Computed values

formula & case & method & remark & result \\
\hline
amorphous Ga-Zn-O with Ga:Zn = 2:1 & Zn atom (bonded to 4 O; 3.41 Å from the defect) at interstitial H (charge +1; as a hydroxyl; nearest metals Zn at 2.4 Å, Zn at 2.5 Å, Ga at 2.6 Å, Zn at 2.7 Å and Ga at 3.0 Å) & r²SCAN & such values missed their lab check; a learned potential made the glass; includes a lasting rearrangement of the glass & ⁶⁷Zn quadrupole coupling constant (C_Q) -27.1 MHz; ηQ 0.44 \\
amorphous Ga-Zn oxide (Ga:Zn = 1:1) & Zn atom (bonded to 4 O at 1.91 to 2.06 Å), defect-free, quenched sample 5 & LAK on r2SCAN geometries & such values missed their lab check; a learned potential made the glass; the sign means little, as η is near 1 & ⁶⁷Zn quadrupole coupling constant (C_Q) 14.9 MHz \\
amorphous Ga-Zn-O with Ga:Zn = 1:2 & Zn atom (with a share of the trapped electrons; neighbours O at 1.99, 2.01 and 2.11 Å; nearest metal Zn at 2.53 Å; 1.3 Å from the defect) at an O vacancy (charge 0; the missing O was bonded to 1 Ga and 2 Zn; nearest metals Zn at 1.3 Å, Ga at 1.6 Å, Zn at 1.7 Å, Zn at 3.4 Å and Ga at 3.5 Å) & LAK on r2SCAN geometries & such values missed their lab check; a learned potential made the glass & ⁶⁷Zn quadrupole coupling constant (C_Q) -17.6 MHz; ηQ 0.41 \\
amorphous In-Zn-O with In:Zn = 1:2 & Zn atom (bonded to 4 O at 1.95 to 1.99 Å) (the lower in coupling of 2 such), quenched structure 7, no defects & r2SCAN with semicore states & such values missed their lab check; a learned potential made the glass & ⁶⁷Zn quadrupole coupling constant (C_Q) -9.7 MHz \\
amorphous Ga-Zn-O with Ga:Zn = 1:5 & Zn atom (neighbours O at 1.94 and 2.13 Å; H at 1.70 Å; nearest metal Zn at 2.43 Å; 1.61 Å from the defect) at an O vacancy with one H 2.4 Å away (charge -1; as H on metal; the missing O was bonded to 4 Zn; the metals nearest to the vacant site are Zn at 1.6 Å, Zn at 1.6 Å, Zn at 1.8 Å, Zn at 2.3 Å and Zn at 3.2 Å) & r²SCAN & such values missed their lab check; a learned potential made the glass; the structure isn't a minimum in HSE06; it may ionize in a larger cell; metals trap two of the electrons, and in HSE06 such forms are almost never as stable as charge +1 & ⁶⁷Zn quadrupole coupling constant (C_Q) 15.8 MHz; ηQ 0.64 \\
amorphous In-Zn-O with In:Zn = 1:5 & Zn atom (bonded to 4 O; 3.24 Å from the defect) at an O vacancy holding one H (charge +1; as H on metal; the missing O was bonded to 4 Zn; nearest metals Zn at 1.9 Å, Zn at 2.0 Å, Zn at 2.0 Å, Zn at 2.6 Å and In at 3.0 Å) & LAK on r2SCAN geometries & such values missed their lab check; a learned potential made the glass; the sign means little, as η is near 1 & ⁶⁷Zn quadrupole coupling constant (C_Q) -15.8 MHz \\
amorphous In-Zn-O with In:Zn = 1:3 & Zn atom (bonded to 4 O at 1.89 to 2.00 Å), quenched structure 5, no defects & LAK on r2SCAN geometries & such values missed their lab check; a learned potential made the glass & ⁶⁷Zn quadrupole coupling constant (C_Q) -22.1 MHz \\
non-crystalline In–Ga–Zn oxide with [In]:[Ga]:[Zn] = 2:1:3 & Zn atom (bonded to 4 O; 2.91 Å from the defect) at interstitial H (charge -1; as a hydroxyl; nearest metals Zn at 2.3 Å, Zn at 2.4 Å, Ga at 2.7 Å, Zn at 2.9 Å and Ga at 3.0 Å) & HSE06 on r2SCAN geometries & such values missed their lab check; a learned potential made the glass; it may ionize in a larger cell; metals trap two of the electrons, and in HSE06 such forms are almost never as stable as charge +1; the sign means little, as η is near 1 & ⁶⁷Zn quadrupole coupling constant (C_Q) -16.7 MHz \\